Formula	Case	Functional	Remark	Result
adsorbate layer of OH on Ni2Al3(10-11) with Al termination	A = 1.21 nm²	r²SCAN+rVV10//rev-vdW-DF2	not checked against measurements	average formation energy per adsorbed species at 0.8 per square nanometre, relative to H2O and H2 in the gas phase -1.95 eV; average formation energy per adsorbed species at 4.1 per square nanometre, relative to H2O and H2 in the gas phase -1.80 eV; average formation energy per adsorbed species at 5.8 per square nanometre, relative to H2O and H2 in the gas phase -1.78 eV; average formation energy per adsorbed species at 9.9 per square nanometre, relative to H2O and H2 in the gas phase -1.77 eV
an adlayer of hfac on Ir(100)	1.86 nm² cell, hfac: hexafluoroacetylacetonate	RPBE//rev-vdW-DF2	not checked against measurements; a forced packing, past saturation	mean formation energy per adsorbate at 3.2 per nm², referenced to H2O(g), CH4(g), HF(g) and H2(g) 12.70 eV; mean formation energy per adsorbate at 3.8 per nm², referenced to H2O(g), CH4(g), HF(g) and H2(g) 13.74 eV
Al/Cu-terminated θ-CuAl2(101) slab with adsorbed CH3C	A = 1.41 nm²	rev-vdW-DF2	not checked against measurements; the surface itself rearranges	average formation energy per adsorbed species at 2.8 per square nanometre, relative to CH4 and H2 in the gas phase 2.37 eV; average formation energy per adsorbed species at 4.3 per square nanometre, relative to CH4 and H2 in the gas phase 2.37 eV; average formation energy per adsorbed species at 5.7 per square nanometre, relative to CH4 and H2 in the gas phase 2.36 eV; average formation energy per adsorbed species at 8.5 per square nanometre, relative to CH4 and H2 in the gas phase 2.48 eV; average formation energy per adsorbed species at 9.9 per square nanometre, relative to CH4 and H2 in the gas phase 2.59 eV
adsorbate layer of OH on NiAl(100) with Al termination	A = 1.0 nm²	RPBE//rev-vdW-DF2	not checked against measurements; the surface itself rearranges	average formation energy per adsorbed species at 13.1 per square nanometre, relative to H2O and H2 in the gas phase -1.24 eV; average formation energy per adsorbed species at 17.1 per square nanometre, relative to H2O and H2 in the gas phase -0.84 eV
O/Rh(100) adlayer system with atomic O	A = 1.16 nm²	optB88-vdW//rev-vdW-DF2	the surface itself rearranges	mean energy of formation per adsorbate from O2(g) at 5.2 per nm² -2.14 eV; mean energy of formation per adsorbate from O2(g) at 7.7 per nm² -2.07 eV; mean energy of formation per adsorbate from O2(g) at 10.3 per nm² -1.87 eV
atomic O overlayer on the Al-Ru co-terminated (110) face of RuAl	A = 1.01 nm²	r²SCAN+rVV10//rev-vdW-DF2	not checked against measurements; the surface itself rearranges; at best metastable in rev-vdW-DF2; lies above a mixture of thinner and denser layers in rev-vdW-DF2; may be far too high, as forms that rebuild the surface were set aside; the slab's lower magnetic state isn't used	mean energy of formation per adsorbate from O2(g) at 12.8 per nm² -3.15 eV
Al/Cu-terminated η2-CuAl(001) slab (axes b < c < a) with adsorbed CN	A = 1.23 nm²	r²SCAN+rVV10//rev-vdW-DF2	not checked against measurements; the surface itself rearranges; may be far too high, as forms that rebuild the surface were set aside	integral formation energy per adsorbate at 9.7 nm⁻² coverage, vs. CH4(g), NH3(g) and H2(g) 2.89 eV
an adlayer of atomic I on Al-terminated D023-ZrAl3(110)	1.47 nm² cell	RPBE//rev-vdW-DF2	not checked against measurements; the surface itself rearranges; at best metastable in rev-vdW-DF2; may be far too high, as forms that rebuild the surface were set aside	mean energy of formation per adsorbate from I2(g) at 7.5 per nm² -0.89 eV